Computed values

Task: estimate the r²SCAN result for Fe2Sb (No. 129).
Answer: cell volume per atom 16.3 Å³ per atom

Q: What does r²SCAN give for LaAuIn (P-62m)?
A: The elastic stiffness constant C11 is 117 GPa, the elastic stiffness constant C12 is 43.3 GPa, the elastic stiffness constant C13 is 65.7 GPa, the elastic stiffness constant C33 is 117 GPa and the elastic stiffness constant C44 is 41.8 GPa.

Task: estimate the r²SCAN result for Sr2YMnS5 (No. 36).
Answer: formation energy per atom -1.97 eV atom⁻¹

Task: estimate the r²SCAN+U result for CrTaO4 (I41md).
Answer: ab-plane hole mass 5.9 m0 and hole mass parallel to the c-axis 8.0 m0

Q: What does r²SCAN give for BaMgIn3 (No. 107)?
A: The reflectivity at 450 nm is 64 %, the reflectivity at 550 nm is 60 %, the reflectivity at 633 nm is 59 % and the reflectivity at 650 nm is 60 %.

Q: What does r²SCAN give for Sr2H3B5O11 (No. 5)?
A: The mean Bader effective charge QB of Sr is 1.69 e, the mean Bader effective charge QB of H is 0.60 e, the mean Bader effective charge QB of B is 2.43 e and the mean Bader effective charge QB of O is -1.57 e.

Q: What does r²SCAN give for HfZr2NiCu2Al3 (No. 38) (remark: metallic, and in good metals electrons carry most of the heat)?
A: The B/G ratio is 1.76, the longitudinal wave speed cL is 5.86 km s⁻¹, the transverse sound velocity is 3.33 km s⁻¹, the mean sound velocity vm is 3.70 km s⁻¹, the Debye temperature θD is 436 K and the minimum phonon thermal conductivity is 1.1 W/m·K.

Q: What does r²SCAN give for La2Ag4InAl3 (No. 115)?
A: The Fermi-level DOS projected onto La 5d orbitals (per eV per La atom) is 1.27, the Fermi-level DOS projected onto La 4f orbitals (per eV per La atom) is 0.094, the Fermi-level DOS projected onto Ag 4d orbitals (per eV per Ag atom) is 0.088, the Fermi-level DOS projected onto In 5s orbitals (per eV per In atom) is 0.034, the Fermi-level DOS projected onto In 5p orbitals (per eV per In atom) is 0.44 and the Fermi-level DOS projected onto Al 3p orbitals (per eV per Al atom) is 0.69.

Task: estimate the r²SCAN+rVV10 result for Y4SnSb2Se (No. 10).
Answer: imaginary part of the interband dielectric function at 3 eV 9.5 and imaginary part of the interband dielectric function at 5 eV 8.8

Q: What does r²SCAN+rVV10 give for K3GaSb2 (No. 72)?
A: The electron density-of-states effective mass is 0.99 m0, the effective density of states for electrons at T = 300 K is 2.5e+19 cm^-3, the energy separation to the next conduction band is 0.58 eV, the mh is 1.7 m0, the m*_DOS,h is 3.6 m0 and the NV (300 K) is 1.7e+20 cm^-3.

Q: What does r²SCAN+rVV10 give for BaAg2GeSeS3 (No. 8)?
A: The mean Ag Bader volume is 22.1 Å3, the mean Ba Bader volume is 26.2 Å3, the mean Ge Bader volume is 13.0 Å3, the mean Se Bader volume is 29.2 Å3 and the mean S Bader volume is 26.4 Å3.

Task: estimate the r²SCAN+rVV10 result for Co2TaTe2 (No. 62).
Answer: G-modulus 27.4 GPa, elastic modulus (E) 69.5 GPa, Poisson ratio 0.27, crystallographic density Dx 9.31 g/cc, bulk modulus (K) 41.0 GPa and elastic anisotropy index Aᵁ 6.5

Task: estimate the r²SCAN result for Mn3SiC (No. 63).
Answer: elastic stiffness constant C11 255 GPa, elastic stiffness constant C12 162 GPa, elastic stiffness constant C13 146 GPa, elastic stiffness constant C22 240 GPa, elastic stiffness constant C23 127 GPa and elastic stiffness constant C33 321 GPa

Q: What does r²SCAN give for Ca3MgAl (No. 221)?
A: The mean Bader effective charge QB of Ca is 1.19 e, the mean Bader effective charge QB of Mg is -1.19 e and the mean Bader effective charge QB of Al is -2.38 e.

Task: estimate the r²SCAN result for LaAg8Sn3 (No. 156).
Answer: formation energy per atom -0.05 eV atom⁻¹

Q: What does r²SCAN shifted to the HSE06 gap give for InAl2N3 (No. 9)?
A: The threshold energy for direct absorption of 1 per micrometer is 3.33 eV, the theoretical offset of the absorption onset above the band gap is 0.11 eV, the threshold energy for direct absorption of 10 per micrometer is 4.10 eV, the direct-transition absorption coefficient α(589 nm) is 0.00 per μm and the ideal PCE at 0.5 μm absorber thickness (direct transitions only) is 2.1 %.

Task: estimate the r²SCAN result for Ti4Ni15Ga (No. 123).
Answer: theoretical band gap 0.00 eV

Task: estimate the r²SCAN+rVV10 result for Ba6Pd2As (C2/m).
Answer: bulk modulus (K) 12.2 GPa

Task: estimate the r²SCAN result for TaMo (No. 65).
Answer: imaginary part of the interband dielectric function at 3 eV 18 and imaginary part of the interband dielectric function at 5 eV 18

Task: estimate the r²SCAN result for Ti2CoPd (No. 123).
Answer: real part of the relative permittivity at 633 nm 3.2 and Im(ε) at 633 nm 11

Q: What does r²SCAN + SOC give for ZnCr2O6 (No. 12)?
A: The m_orb(Cr) for M ∥ b is -0.013 Bohr magnetons and the orbital moment μL of Cr for spins parallel to [0.27 0 1] is -0.009 Bohr magnetons.

Q: What does r²SCAN give for Ta2Nb6V (P-1)?
A: The formation energy per atom is 0.02 eV atom⁻¹.

Task: estimate the r²SCAN+U result for NaFe(TeO3)2 (Pbca).
Answer: energy above the convex hull 0.0 meV atom⁻¹, crystallographic density Dx 5.14 g/cc and formation enthalpy with spin-orbit coupling -1.470 eV atom⁻¹

Task: estimate the r²SCAN result for Sc3Co2NiSn3 (No. 189).
Answer: reflectance dip wavelength 430 nm and dip reflectivity R_dip 48 %